Relaxed structures from a DFT study of interstitial O at the C core of the 90° Shockley partial in SiC (F-43m)

They can include metastable forms and reference structures, such as a clean host or a free molecule. Learned potentials proposed many of the starting structures, and made any amorphous part.

The defect in the dipole's cell (C288OSi288, charge +1, net moment 1 μB), relaxed in r2SCAN:
577
Lattice="15.0888 -15.1411 0.0158 16.9147 15.1411 -0.0209 0 0 12.3218" pbc="T T T"
Si 17.46 -12.285 0.011
C 12.054 -10.415 0.011
Si 13.839 -9.778 0.01
C 8.442 -7.881 0.018
C 13.823 -7.884 0.007
Si 15.608 -7.255 0.006
C 15.643 -5.364 0.006
C 20.93 -5.379 0.005
Si 22.703 -4.785 0.024
Si 6.601 -4.694 0.011
Si 17.428 -4.736 0.005
C 22.758 -2.893 0.029
C 6.525 -2.804 0.005
C 12.193 -2.824 0.001
C 17.531 -2.846 0.003
Si 2.878 -2.196 0.009
Si 14.029 -2.198 0.003
Si 19.321 -2.223 0.002
C 2.618 -0.308 0.03
C 14.288 -0.315 0.004
Si 0.816 0.322 0.002
Si 6.051 0.361 0.016
C 16.274 2.21 0
C 21.667 2.163 -0.005
C 27.265 2.154 0.012
Si 18.071 2.845 0
Si 29.049 2.831 -0.004
Si 12.822 2.897 -0.001
C 18.151 4.734 0.002
C 23.543 4.687 0.033
C 12.867 4.764 0.002
Si 25.351 5.335 0.008
Si 14.628 5.377 0
Si 19.946 5.359 0.008
C 9.34 7.246 -0.008
C 14.637 7.255 0
C 19.966 7.254 0.002
Si 11.104 7.854 0.009
Si 16.401 7.887 -0.004
Si 21.756 7.888 0.006
C 11.082 9.725 0.03
C 16.365 9.774 -0.01
C 21.732 9.788 -0.005
Si 12.832 10.356 -0.004
Si 18.13 10.409 -0.01
C 18.033 12.298 -0.019
Si 24.525 -2.282 0.148
Si 10.911 0.5 0.138
Si 23.524 2.772 0.084
C 25.142 -0.47 0.748
Si 8.811 0.505 1.166
C 9.409 -2.732 1.449
C 26.646 -0.493 1.369
C 13.056 -12.936 1.547
C 14.74 -10.406 1.549
C 20.031 -10.367 1.53
Si 16.508 -9.771 1.547
C 11.13 -7.886 1.547
C 16.492 -7.884 1.545
C 21.777 -7.881 1.536
Si 12.931 -7.253 1.548
Si 18.262 -7.252 1.544
Si 23.547 -7.295 1.546
C 12.965 -5.353 1.548
C 18.292 -5.369 1.544
C 7.55 -5.297 1.547
Si 20.065 -4.755 1.546
Si 9.367 -4.66 1.508
Si 14.77 -4.73 1.547
C 20.146 -2.869 1.542
C 14.874 -2.838 1.55
Si 11.336 -2.152 1.527
Si 16.686 -2.205 1.544
C 22.164 -0.38 1.505
C 16.914 -0.318 1.538
Si 18.722 0.315 1.521
Si 30.191 0.312 1.513
C 3.261 2.229 1.533
C 13.645 2.218 1.54
C 18.948 2.202 1.538
C 8.447 2.319 1.465
Si 15.42 2.85 1.542
Si 20.779 2.818 1.549
Si 4.983 2.903 1.516
Si 10.198 2.946 1.523
C 15.494 4.736 1.541
C 20.841 4.717 1.549
C 26.243 4.669 1.542
C 10.219 4.796 1.535
Si 6.697 5.401 1.506
Si 11.988 5.379 1.539
Si 17.272 5.37 1.541
C 11.99 7.245 1.545
C 17.291 7.259 1.538
Si 13.75 7.87 1.54
Si 19.071 7.893 1.54
C 13.717 9.748 1.537
C 19.042 9.788 1.533
Si 15.468 10.393 1.53
Si 20.822 10.431 1.534
C 15.377 12.279 1.517
Si 17.116 12.929 1.52
C 16.897 14.82 1.517
Si 14.819 -12.294 1.55
Si 11.134 -9.801 1.553
Si 7.545 -7.227 1.56
C 23.545 -5.444 1.554
Si 25.294 -4.835 1.61
C 3.826 -2.813 1.554
Si 21.918 -2.273 1.558
Si 26.983 -2.337 1.558
Si 5.612 -2.144 1.567
C 5.337 -0.257 1.613
C 11.753 -0.3 1.589
Si 3.483 0.343 1.563
Si 13.495 0.327 1.56
Si 26.272 2.735 1.562
Si 22.649 5.338 1.572
C 22.666 7.256 1.551
C 25.269 -2.989 1.686
C 24.371 2.12 1.668
Si 23.907 0.248 1.917
C 9.09 -0.277 2.893
Si 8.6 -2.104 3.021
C 29.305 -0.337 3.014
Si 21.329 0.272 3.036
Si 27.449 0.267 2.968
Si 7.577 2.946 3.014
C 7.579 4.801 3.041
C 15.717 -12.927 3.089
Si 17.467 -12.286 3.092
C 12.053 -10.42 3.089
C 17.396 -10.402 3.087
Si 13.838 -9.78 3.088
Si 19.15 -9.761 3.08
C 8.442 -7.882 3.097
C 13.824 -7.886 3.086
C 19.132 -7.888 3.082
Si 15.609 -7.256 3.085
Si 20.895 -7.276 3.078
Si 10.237 -7.229 3.085
C 15.645 -5.366 3.085
C 20.904 -5.417 3.083
C 10.257 -5.302 3.071
Si 22.669 -4.849 3.087
Si 12.08 -4.704 3.087
Si 17.429 -4.736 3.083
Si 6.653 -4.636 3.094
C 22.676 -3.021 3.085
C 27.865 -2.915 3.094
C 12.162 -2.806 3.097
C 17.532 -2.848 3.082
C 6.646 -2.669 3.092
Si 2.871 -2.198 3.087
Si 14.019 -2.192 3.093
Si 19.318 -2.224 3.08
C 2.627 -0.307 3.087
C 14.287 -0.308 3.116
C 19.537 -0.334 3.065
Si 0.83 0.323 3.071
Si 10.861 0.346 3.091
Si 16.088 0.325 3.094
C 11.013 2.237 3.059
C 16.278 2.212 3.082
C 21.651 2.16 3.106
C 27.252 2.165 3.067
C 5.822 2.351 3.068
Si 18.076 2.846 3.08
Si 29.041 2.824 3.062
Si 12.787 2.853 3.075
C 12.846 4.733 3.078
C 18.155 4.738 3.081
C 23.543 4.689 3.133
Si 25.352 5.334 3.089
Si 9.342 5.397 3.071
Si 14.617 5.361 3.079
Si 19.95 5.365 3.087
C 14.63 7.242 3.079
C 9.34 7.252 3.077
C 19.975 7.268 3.081
Si 11.11 7.841 3.091
Si 16.397 7.882 3.078
Si 21.77 7.909 3.087
C 11.097 9.695 3.109
C 16.363 9.769 3.071
C 21.763 9.83 3.076
Si 12.836 10.349 3.085
Si 18.127 10.407 3.071
C 18.029 12.295 3.062
Si 14.48 12.913 3.052
Si 24.359 -2.353 3.24
Si 6.013 0.501 3.215
Si 23.525 2.773 3.192
C 23.833 -0.516 3.731
Si 8.105 0.51 4.251
C 22.3 -0.502 4.419
C 26.762 -0.384 4.528
C 8.437 2.32 4.549
C 13.043 -12.939 4.623
Si 14.813 -12.3 4.628
C 14.736 -10.409 4.629
C 20.029 -10.364 4.63
Si 11.153 -9.778 4.63
Si 16.506 -9.774 4.627
C 11.141 -7.873 4.623
C 16.489 -7.887 4.626
C 21.778 -7.881 4.619
Si 18.259 -7.256 4.622
Si 23.547 -7.289 4.632
Si 7.544 -7.23 4.638
Si 12.937 -7.248 4.625
C 12.972 -5.352 4.622
C 18.287 -5.376 4.624
C 23.548 -5.431 4.637
C 7.549 -5.301 4.633
Si 20.059 -4.769 4.621
Si 9.364 -4.663 4.623
Si 14.774 -4.73 4.624
C 20.134 -2.893 4.621
C 3.808 -2.832 4.623
C 14.883 -2.841 4.625
C 9.402 -2.735 4.62
Si 21.903 -2.331 4.605
Si 26.975 -2.279 4.611
Si 16.693 -2.205 4.623
Si 5.576 -2.145 4.628
C 16.932 -0.318 4.626
Si 3.42 0.335 4.647
Si 18.73 0.318 4.609
Si 30.169 0.309 4.572
C 3.254 2.228 4.622
C 13.632 2.221 4.622
C 18.942 2.207 4.622
Si 15.417 2.848 4.62
Si 20.764 2.827 4.625
Si 26.347 2.812 4.636
Si 4.978 2.908 4.62
Si 10.192 2.9 4.597
C 15.491 4.735 4.621
C 20.836 4.724 4.631
C 26.281 4.713 4.622
C 10.215 4.766 4.606
Si 6.698 5.398 4.592
Si 11.984 5.364 4.62
Si 17.271 5.367 4.621
C 11.99 7.228 4.626
C 17.288 7.256 4.619
C 22.663 7.26 4.633
Si 13.751 7.861 4.62
Si 19.068 7.889 4.621
C 13.723 9.735 4.617
C 19.037 9.781 4.613
Si 15.469 10.393 4.61
Si 20.816 10.422 4.614
C 15.379 12.283 4.597
Si 17.119 12.931 4.6
C 16.898 14.823 4.586
Si 25.308 -4.841 4.659
C 25.292 -2.988 4.698
Si 11.293 -2.154 4.652
C 5.163 -0.283 4.682
C 11.571 -0.269 4.696
Si 13.429 0.339 4.651
C 24.563 2.14 4.737
Si 22.643 5.346 4.652
Si 25.019 0.254 4.895
C 7.825 -0.285 5.961
Si 21.486 0.268 6.047
C 27.858 -2.924 6.148
Si 8.319 -2.138 6.093
C 19.626 -0.337 6.109
C 29.367 -0.342 6.124
Si 27.578 0.26 6.071
C 21.683 2.161 6.14
C 5.873 2.256 6.144
Si 7.587 2.933 6.101
C 7.578 4.79 6.127
Si 9.343 5.383 6.145
C 18.033 12.298 6.146
Si 14.483 12.905 6.134
C 15.71 -12.927 6.172
Si 17.46 -12.285 6.173
C 12.055 -10.416 6.171
C 17.395 -10.397 6.168
Si 13.839 -9.778 6.17
Si 19.148 -9.744 6.162
C 8.443 -7.883 6.178
C 13.824 -7.883 6.168
C 19.137 -7.869 6.163
Si 15.609 -7.255 6.167
Si 20.906 -7.257 6.159
Si 10.242 -7.24 6.165
C 15.645 -5.363 6.167
C 20.928 -5.381 6.164
C 10.272 -5.329 6.151
Si 22.7 -4.794 6.173
Si 6.601 -4.694 6.172
Si 12.09 -4.715 6.163
Si 17.431 -4.735 6.164
C 22.758 -2.904 6.173
C 6.525 -2.804 6.167
C 12.194 -2.824 6.162
C 17.538 -2.844 6.164
Si 2.877 -2.195 6.172
Si 14.03 -2.198 6.165
Si 19.332 -2.222 6.152
C 2.616 -0.309 6.195
C 14.29 -0.314 6.167
Si 0.814 0.321 6.168
Si 16.086 0.324 6.156
Si 6.051 0.361 6.178
C 16.275 2.212 6.162
C 27.272 2.154 6.164
C 11.069 2.346 6.153
Si 18.073 2.845 6.16
Si 23.537 2.76 6.211
Si 29.051 2.83 6.154
Si 12.821 2.897 6.161
C 18.151 4.734 6.164
C 23.55 4.678 6.192
C 12.866 4.763 6.164
Si 25.354 5.332 6.165
Si 14.627 5.377 6.163
Si 19.946 5.358 6.168
C 9.34 7.24 6.154
C 14.636 7.254 6.163
C 19.966 7.254 6.164
Si 11.11 7.835 6.165
Si 16.4 7.888 6.159
Si 21.755 7.889 6.169
C 11.094 9.694 6.178
C 16.365 9.774 6.154
C 21.731 9.789 6.158
Si 12.837 10.345 6.151
Si 18.129 10.409 6.153
Si 24.534 -2.354 6.267
Si 10.91 0.5 6.3
C 25.082 -0.54 6.653
Si 8.811 0.505 7.328
C 26.588 -0.506 7.454
C 9.409 -2.733 7.61
C 8.447 2.319 7.627
C 13.052 -12.936 7.709
Si 14.817 -12.295 7.712
C 14.739 -10.406 7.71
C 20.031 -10.366 7.691
Si 11.135 -9.804 7.713
Si 16.508 -9.771 7.708
C 11.13 -7.888 7.708
C 16.493 -7.884 7.706
C 21.775 -7.881 7.697
Si 12.931 -7.254 7.709
Si 18.262 -7.251 7.704
Si 23.545 -7.299 7.707
Si 7.545 -7.231 7.72
C 12.966 -5.353 7.709
C 18.294 -5.367 7.704
C 23.543 -5.444 7.714
C 7.55 -5.299 7.708
Si 25.309 -4.884 7.745
Si 20.067 -4.753 7.702
Si 9.367 -4.661 7.669
Si 14.771 -4.73 7.707
C 20.155 -2.865 7.7
C 3.826 -2.814 7.716
C 14.878 -2.837 7.71
Si 21.926 -2.269 7.697
Si 26.988 -2.338 7.687
Si 11.336 -2.152 7.688
Si 16.693 -2.205 7.702
Si 5.611 -2.144 7.729
C 22.175 -0.367 7.656
C 16.934 -0.318 7.692
Si 3.483 0.343 7.725
Si 13.495 0.328 7.721
Si 18.752 0.312 7.666
Si 30.17 0.311 7.675
C 3.261 2.229 7.694
C 13.645 2.219 7.702
C 18.959 2.199 7.695
Si 26.284 2.726 7.707
Si 20.788 2.811 7.698
Si 4.983 2.904 7.677
Si 10.198 2.945 7.685
Si 15.42 2.85 7.703
C 15.494 4.737 7.703
C 20.845 4.71 7.707
C 26.242 4.66 7.7
C 10.219 4.795 7.697
Si 22.653 5.327 7.731
Si 6.696 5.4 7.667
Si 11.988 5.378 7.703
Si 17.272 5.369 7.703
C 11.989 7.242 7.711
C 22.668 7.248 7.712
C 17.29 7.259 7.701
Si 13.748 7.871 7.704
Si 19.07 7.892 7.702
C 13.714 9.75 7.702
C 19.041 9.787 7.696
Si 15.465 10.395 7.693
Si 20.822 10.431 7.696
C 15.372 12.281 7.681
Si 17.112 12.93 7.683
C 16.884 14.821 7.682
C 25.299 -3.047 7.79
C 5.337 -0.257 7.774
C 11.754 -0.3 7.751
Si 23.938 0.231 7.786
C 24.382 2.071 7.815
C 9.09 -0.277 9.054
Si 27.377 0.264 9.141
C 17.396 -10.401 9.248
Si 13.836 -9.782 9.249
Si 19.151 -9.76 9.241
C 13.824 -7.888 9.247
C 19.134 -7.884 9.243
Si 15.609 -7.257 9.246
Si 20.898 -7.272 9.239
Si 10.237 -7.231 9.245
C 15.646 -5.366 9.245
C 20.908 -5.405 9.244
C 10.257 -5.304 9.232
Si 22.67 -4.84 9.249
Si 12.08 -4.704 9.248
Si 17.431 -4.736 9.244
C 22.697 -2.98 9.247
C 17.536 -2.847 9.242
Si 2.869 -2.198 9.249
Si 19.323 -2.226 9.238
Si 8.6 -2.104 9.182
O 24.243 -0.725 9.249
C 2.624 -0.307 9.248
C 19.549 -0.337 9.226
C 29.261 -0.336 9.177
Si 0.826 0.323 9.231
Si 16.096 0.324 9.249
Si 21.327 0.289 9.19
C 11.013 2.237 9.22
C 16.282 2.211 9.24
C 27.239 2.162 9.228
C 5.822 2.352 9.229
Si 18.08 2.843 9.238
Si 29.037 2.819 9.222
Si 7.577 2.947 9.175
Si 12.787 2.854 9.237
C 12.845 4.735 9.242
C 18.157 4.735 9.241
C 7.579 4.803 9.202
Si 25.355 5.327 9.248
Si 9.342 5.398 9.232
Si 14.617 5.362 9.242
Si 19.953 5.361 9.246
C 14.629 7.244 9.242
C 9.338 7.255 9.24
C 19.977 7.264 9.241
Si 16.396 7.882 9.239
Si 21.771 7.905 9.246
C 16.361 9.77 9.233
C 21.763 9.827 9.236
Si 12.83 10.358 9.247
Si 18.126 10.407 9.233
C 18.027 12.295 9.223
Si 14.468 12.918 9.213
C 15.716 -12.926 9.25
Si 17.467 -12.286 9.253
C 12.05 -10.424 9.251
C 8.442 -7.888 9.257
Si 6.653 -4.638 9.254
C 27.845 -2.896 9.253
C 12.163 -2.806 9.257
C 6.647 -2.67 9.252
Si 24.433 -2.488 9.293
Si 14.021 -2.192 9.252
C 14.292 -0.308 9.273
Si 10.861 0.346 9.252
C 21.656 2.159 9.27
C 23.55 4.666 9.289
Si 11.109 7.842 9.257
C 11.091 9.7 9.276
Si 6.014 0.502 9.376
Si 23.528 2.744 9.35
Si 8.106 0.511 10.412
C 23.604 -0.431 10.58
C 22.165 -0.467 10.698
C 26.7 -0.371 10.745
Si 30.158 0.31 10.729
C 8.437 2.321 10.71
C 16.89 14.824 10.743
C 13.038 -12.939 10.784
Si 14.811 -12.3 10.789
C 14.735 -10.41 10.79
C 20.03 -10.362 10.791
Si 11.154 -9.776 10.792
Si 16.505 -9.775 10.788
C 11.141 -7.872 10.785
C 16.489 -7.888 10.787
C 21.779 -7.876 10.78
Si 18.258 -7.257 10.784
Si 23.547 -7.282 10.794
Si 7.544 -7.232 10.798
Si 12.937 -7.247 10.786
C 12.972 -5.352 10.783
C 18.286 -5.377 10.786
C 23.545 -5.419 10.8
C 7.55 -5.303 10.793
Si 20.056 -4.772 10.787
Si 25.301 -4.823 10.831
Si 9.364 -4.663 10.784
Si 14.774 -4.73 10.785
C 20.13 -2.896 10.785
C 3.809 -2.832 10.783
C 14.883 -2.842 10.785
C 9.402 -2.736 10.78
Si 21.893 -2.346 10.796
Si 26.966 -2.261 10.789
Si 11.293 -2.154 10.812
Si 16.692 -2.206 10.783
Si 5.577 -2.145 10.789
C 5.164 -0.283 10.842
C 16.931 -0.32 10.783
Si 3.421 0.335 10.806
Si 13.431 0.339 10.809
Si 18.725 0.317 10.773
C 3.255 2.229 10.783
C 13.634 2.22 10.781
C 18.942 2.204 10.783
Si 15.418 2.846 10.779
Si 20.762 2.825 10.794
Si 26.352 2.823 10.799
Si 4.979 2.91 10.78
Si 10.193 2.901 10.758
C 15.492 4.734 10.781
C 20.837 4.721 10.791
C 26.282 4.718 10.786
C 10.215 4.768 10.768
Si 22.645 5.339 10.81
Si 6.699 5.401 10.753
Si 11.983 5.369 10.784
Si 17.272 5.366 10.781
C 11.988 7.237 10.793
C 17.289 7.255 10.779
C 22.665 7.255 10.79
Si 13.749 7.866 10.782
Si 19.069 7.887 10.78
C 13.717 9.743 10.78
C 19.038 9.78 10.772
Si 15.466 10.395 10.771
Si 20.816 10.421 10.773
C 15.371 12.286 10.757
Si 17.114 12.931 10.76
C 25.271 -2.939 10.854
C 11.572 -0.27 10.855
C 24.566 2.159 10.92
Si 25.045 0.338 11.374
C 7.825 -0.284 12.121
C 15.71 -12.927 12.331
C 17.396 -10.397 12.329
Si 19.149 -9.743 12.323
C 19.138 -7.868 12.324
Si 20.907 -7.255 12.322
Si 10.242 -7.239 12.326
C 10.272 -5.328 12.312
Si 12.09 -4.715 12.323
C 27.846 -2.914 12.32
Si 8.319 -2.138 12.254
C 19.578 -0.335 12.297
C 29.377 -0.342 12.287
Si 16.083 0.323 12.317
Si 21.398 0.277 12.29
Si 27.598 0.258 12.266
C 5.874 2.257 12.305
C 11.07 2.346 12.313
Si 7.587 2.934 12.262
C 7.579 4.792 12.287
Si 9.344 5.387 12.306
Si 14.479 12.905 12.299
